First-principles data

According to PBEsol ΔSCF on r2SCAN+rVV10 geometries, a C atom (in C5H5; bonded to H and 2 C, and to Ni of the surface; one of 4 alike) of reacted MgCp2 (split into C5H5Mg (on Ni) and C5H5 (on Ni and Si)) on NiSi(010) (clean surface, Pnma indexing, b = shortest axis) (surface concentration Γ = 0.89 nm⁻²) (remark: its lab check passed, but had no case like this; the thin slab distorts; the surface is metastable, as it has a lower form; other products may be lower) has an E_B(C 1s) (E_F = 0, calibrated to one experimental line) of 284.49 eV.